First-principles data

scalar-relativistic MP2 run on two-atom system of uncharged Co and Zr in free space, lowest-energy state found, with respect to the isolated atoms (remark: not checked against measurements) finished: interaction energy at a separation of 0.8 Å = 290.3 eV, interaction energy at a separation of 0.9 Å = 164.0 eV
HSE06 (partly with r²SCAN force constants) + T-matrix run on 3C-SiC (F-43m), Al on C's site, charge +3, 2 unpaired electrons, Al relaxed off the site, like an interstitial beside a vacancy (remark: not checked against measurements; the defect's scattering is probably a little low; a weak resonance can come from the cell's size; leaves out scattering by the defect's spin or reorientation; from a small supercell, whose images affect the defect strongly) finished: resonance frequency for phonon scattering = 4.9 THz
optB88-vdW//rev-vdW-DF2 run on an adlayer of atomic O on Si-terminated NiSi2(111), 1.15 nm² cell (remark: not checked against measurements; the surface itself rearranges; lies above a mixture of thinner and denser layers in rev-vdW-DF2; may be far too high, as forms that rebuild the surface were set aside) finished: mean formation energy per adsorbate at 10.4 per nm², against O2(g) = -2.98 eV
rev-vdW-DF2//r²SCAN+rVV10 run on Sn(NMe2)4 adsorbed on Ge(100)-(2×1), with one Cl on each dimer atom, coverage 0.78 per nm², intact (remark: not checked against measurements; the gap nearly closes, so it's sensitive to the cell and method; at best metastable, as a reacted form is lower in r2SCAN+rVV10) finished: adsorption energy E_ads (negative = exothermic) = -0.61 eV
CCSD(T)//ωB97X-D3(BJ) run on dissociative electron attachment to gas-phase MnH(CO)3 yielding H⁻ and Mn(CO)3 (remark: not checked against measurements; some of this molecule's thresholds have a large triples correction; a ground state's spin is unsure; spin-contaminated) finished: minimum energy thermochemically required for the reaction at 0 K = 1.87 eV
PBEsol ΔSCF on r²SCAN+rVV10 geometries run on O(2×1)/Mo(110) with threefold-hollow adsorption at θ_O = 0.5, surface Mo atom (bonded to 2 O and 10 Mo, and to Cl of the adsorbate; 1.1 Å below the adsorbate-free surface's top heavy atom) beside reacted MoOCl4 (split into Cl3MoO (on Mo and O) and Cl (on Mo)), surface coverage 0.89 nm⁻² (remark: its lab check passed, but had no case like this; other products may be lower) finished: Mo 3d5/2 binding energy (referenced to the Fermi level, calibrated to one measured line) = 228.29 eV, XPS chemical shift of Mo 3d5/2 from the substrate component = 0.40 eV
r2SCAN run on monoclinic hafnium dioxide (P2_1/c), C_O–H_i center, q = -1, 4-coordinate O site, point group C1 finished: C–H bond length at the defect = 1.107 angstrom, net spin magnetic moment = 0 μB
r²SCAN+rVV10 run on Bi2/Co(0001), lowest-energy geometry found, no chemical reaction with the support (remark: this method missed its lab check) finished: −E_form per atom of the adsorbed cluster, relative to isolated adatoms (positive = stable) = 0.09 eV, energy to remove one atom from the cluster as an isolated adatom = 0.18 eV, average energy per atom needed to remove all atoms of the cluster from the surface to vacuum as free atoms = 3.66 eV
rev-vdW-DF2 run on solid Zn(tmeda)(C3H9SiTe)2 (C3H9SiTe has SMILES C[Si](C)(C)[Te-]), molecular crystal, space group P21/c, 4 formula units per primitive cell, an ordered model of a disordered crystal (remark: this method missed its lab check on differences between like compounds; this functional's sublimation energies depend on the pseudopotentials) finished: electronic sublimation energy (no vibrational corrections) = 141.6 kJ/mol, Δ_subH at 298 K (approximated by static Δ_subE − 2RT) = 136.6 kJ/mol, cohesive energy of the crystal relative to unrelaxed molecules = 147.2 kJ/mol, negative of the intramolecular strain energy in the crystal = -5.7 kJ/mol
r2SCAN run on InGaZnO4 in a low-density amorphous state at 5.24 g/cm³, In atom (neighbours O at 2.08, 2.09, 2.13, 2.24, 2.38 and 2.64 Å; nearest metal Zn at 2.85 Å; 5.76 Å from the defect) at an O vacancy holding one H (charge 0; as H on metal; the missing O was bonded to 1 In, 1 Ga and 1 Zn; nearest metals Ga at 1.9 Å, Zn at 2.3 Å, In at 2.3 Å, Zn at 2.7 Å and In at 3.2 Å) (remark: a learned potential made the glass; it may ionize in a larger cell; this form is never the stable one in HSE06) finished: Ns↑ − Ns↓ in the atom's PAW sphere = 0.002 electrons, spin-up minus spin-down p occupancy of the atom's PAW sphere = 0.000 electrons, d spin density integrated over the atom's PAW sphere = 0.000 electrons
HSE06 run on zeta-niobia, Ti_Nb, Δμi = 0 for all elements, relative to the elemental phases (remark: a hybrid suits this metal reservoir poorly; not checked against measurements) finished: defect formation enthalpy with the Fermi energy at midgap = 0.44 eV, q minimizing the formation energy E_f(q) at EF = Eg/2 above the VBM = -1 e, formation energy at the VBM for charge state +3 = -2.21 eV, formation energy at the VBM for charge state +2 = -1.24 eV, formation energy at the VBM for charge state -1 = 2.53 eV
HSE06 run on alpha-Ga2O3 (R-3c), interstitial P (remark: a lower state may be missing; an unsure finite-size correction; the host's gap may be too narrow; this method missed its lab check) finished: ε(+5/+3) − Ev = 2.45 eV, Ec − ε(+5/+3) = 2.19 eV